Q: What does r²SCAN give for Y2NbRh3 (R-3m)?
A: The average Bader charge of Y is 1.61 e, the average Bader charge of Nb is 0.74 e and the average Bader charge of Rh is -1.32 e.

Q: What does r²SCAN give for LaAlO3 (#14)?
A: The shortest Al–O bond length is 1.74 Å and the shortest La–O bond length is 2.34 Å.

Q: What does r2SCAN shifted to the HSE06 gap give for Ca2GeAs2 (Cmc21)?
A: The computed onset energy in excess of the band gap Eg is 0.38 eV, the energy at which direct absorption first reaches 10 per micrometre is 1.77 eV, the α at 589 nm (direct transitions only) is 21 per μm and the ideal solar cell efficiency for a 0.5 μm thick absorber with direct absorption only is 12.5 %.

Task: estimate the r²SCAN result for CsCaCuF6 (#74).
Answer: electron band mass 3.00 m_0

Q: What does r²SCAN give for LaPtCu2 (#160)?
A: The resistivity–mean free path product along the worst axis is 36.2 ×10⁻¹⁶ Ω m².

Task: estimate the r2SCAN+rVV10 result for RhI2Cl (C2/m).
Answer: mh* (∥ b) 1.6 m_0, hole effective mass at 12° from the c axis 2.4 m_0 and mh* (12° from a*) 3.1 m_0

Task: estimate the r2SCAN+U+rVV10 result for RbTl2VI6 (#146).
Answer: shortest V–I bond length 2.79 Å, shortest Tl–I bond length 3.44 Å and shortest Rb–I bond length 3.48 Å

Task: estimate the r2SCAN+U result for Co5V2O8(OH)4 (#12).
Answer: E_VBM − E_VBM(opposite spin) 0.09 eV and spin splitting between the conduction band edges 0.00 eV